DFT results

* tetragonal Al4GaPd (I41/amd, tetragonal): r2SCAN E_f -0.37 eV per atom
* rhombohedral ordered YGa1.5Al1.5 (R-3m, rhombohedral): r2SCAN E_f -0.49 eV per atom
* Pb2Nb2O3(SeO3)4 (C2/c): r2SCAN E_f -1.58 eV per atom
* rhombohedral CuNiSSe (R3m, rhombohedral): r2SCAN E_f -0.29 eV per atom
* monoclinic diyttrium trisulfide (P21/m, monoclinic): r2SCAN E_f -2.39 eV per atom
* orthorhombic Au2La5Ni (Pbam, orthorhombic): r2SCAN E_f -0.53 eV per atom
* tetragonal Ba2FHI2 (P-4m2, tetragonal): r2SCAN+rVV10 E_f -2.35 eV per atom
* orthorhombic Ga5Zr3 (Cmcm, orthorhombic): r2SCAN E_f -0.67 eV per atom